First-principles data

When CaAg2S2 [P-3m1] is calculated with DFT-r2SCAN, the effective mass of electrons is 0.20 mₑ.
When Ca2YAgSe4 [P2/m] is calculated with DFT-r2SCAN, the effective mass of electrons is 0.46 mₑ.
When KAgAcScSe4 [P2/m] is calculated with optB86b-vdW, the effective mass of electrons is 0.55 mₑ.
We ran DFT-HSE06 on LiIrTe2 [P63/mmc] and found that its effective mass of electrons is 0.45 mₑ.